{"formula": "ZrSSe", "case": "sheet, on the lattice of PtSSe", "xc": "WC", "remark": "doubtful", "ionization energy [eV]": 5.71}
{"formula": "Cs2PbMgBr6", "sg": "#123", "xc": "r²SCAN", "volume [Å³/atom]": 36.9}
{"formula": "HfGeO4", "sg": "#65", "xc": "GGA-PBE", "mean electron mass [m_e]": 0.32}
{"formula": "Cd3SSeTe", "sg": "#156", "xc": "Stillinger-Weber (force field)", "lowest optical phonon at the zone centre (negative if imaginary) [cm⁻¹]": 54.35}
{"formula": "Hf3ZrTi2N6", "sg": "#2", "case": "biaxially strained by +1.6% in the (001) plane", "xc": "r²SCAN", "lattice constant a [Å]": 3.203, "lattice constant b [Å]": 5.533, "lattice constant c [Å]": 8.258, "density [g/cm³]": 9.906, "mean distance to the nearest neighbour [Å]": 2.212, "shortest distance from N to its first shell of neighbours [Å]": 2.181}
{"formula": "wurtzite GaAs", "sg": "#186", "case": "biaxially strained by +1.5% in the (0001) plane", "xc": "RPBE", "energy relative to the unstrained cell [meV/atom]": 4.103, "mean in-plane stress, positive in tension [GPa]": 1.895}
{"formula": "ordered HgS0.5Te0.5", "sg": "#59", "xc": "r²SCAN", "density of states within about 0.2 eV of the Fermi level [states/eV per atom]": 0.394}
{"formula": "Pb3Si5", "sg": "#25", "xc": "GGA-PBEsol", "volume [Å³/atom]": 26.6}
{"formula": "Na3ClI2", "sg": "#164", "case": "biaxially strained by -1.5% in the (0001) plane", "xc": "GGA-PBE", "lowest optical phonon at the zone centre (negative if imaginary) [cm⁻¹]": 44.19, "mean electronic relative permittivity": 3.139}
{"formula": "KScZr2O6", "sg": "#38", "xc": "r²SCAN", "density [g/cm³]": 4.263, "mean distance to the nearest neighbour [Å]": 2.095, "lattice constant a [Å]": 8.225, "lattice constant b [Å]": 5.716, "lattice constant c [Å]": 6.007, "mean distance from the Zr site to its 6 nearest neighbours [Å]": 2.098}
{"formula": "ZrSeTe", "sg": "#187", "case": "+2% uniaxial deformation along [11-20]", "xc": "LDA", "remark": "doubtful", "density of states within about 0.2 eV of the Fermi level [states/eV per atom]": 0.390}
{"formula": "CoCu2", "sg": "#139", "xc": "GGA-PBEsol", "energy of formation [eV/atom]": 0.13}
{"formula": "Sn2S3Se", "sg": "P3m1", "xc": "PET-OMat-S+D3(BJ) (machine-learned potential)", "volume [Å³/atom]": 23.5}
{"formula": "Na3SbAs2Cl2", "sg": "Fmm2", "case": "at 4.5 GPa", "xc": "LDA", "calculated band gap [eV]": 0.00}
{"formula": "SrCdF4", "sg": "R-3m", "case": "at 4 GPa", "xc": "GGA-PBEsol", "lowest optical phonon at the zone centre (negative if imaginary) [cm⁻¹]": 85.91, "mean electronic relative permittivity": 2.570, "long-wavelength refractive index (mean over directions)": 1.603, "birefringence (extraordinary less ordinary index)": -0.011}
{"formula": "HfTa4C5", "sg": "#71", "case": "uniaxially strained by +1% along [001], zero transverse strain", "xc": "LAK", "density of states within about 0.2 eV of the Fermi level [states/eV per atom]": 0.249}
{"formula": "NbSi5C3Ge3", "sg": "#156", "xc": "GGA-PBE", "density [g/cm³]": 4.188, "mean distance to the nearest neighbour [Å]": 2.075, "lattice constant a [Å]": 3.480, "lattice constant c [Å]": 18.41, "mean distance from the Nb site to its 3 nearest neighbours [Å]": 2.120}
{"formula": "RbCa2AsSe", "sg": "#119", "xc": "r2SCAN+D3(BJ)", "mean electron mass [m_e]": 0.30}
{"formula": "TaSi", "sg": "#65", "xc": "GGA-PBE", "volume [Å³/atom]": 15.9}
{"formula": "AlBSb2", "case": "sheet", "xc": "HSE06@PBE", "electron affinity [eV]": 3.64}
{"formula": "WMo2", "sg": "#69", "xc": "PET-OMat-S (machine-learned potential)", "volume [Å³/atom]": 15.9}
{"formula": "WMoSe4", "sg": "P-6m2", "case": "+0.5% biaxial strain in the (0001) plane", "xc": "PBE+D3(BJ)", "lattice constant a [Å]": 3.296, "lattice constant c [Å]": 12.73, "density [g/cm³]": 8.258, "mean distance to the nearest neighbour [Å]": 2.535, "shortest distance from Mo to its first shell of neighbours [Å]": 2.531, "longest distance from Mo to its first shell of neighbours [Å]": 2.531}
{"formula": "Ti12Zn2TlSn", "sg": "#187", "xc": "MACE-MPA-0 (machine-learned potential)", "bulk modulus [GPa]": 112}
{"formula": "Ge9Sn2Si", "sg": "#8", "case": "+0.75% uniaxial deformation along [001]", "xc": "GFN1-xTB (tight binding)", "volume [Å³/atom]": 25.3}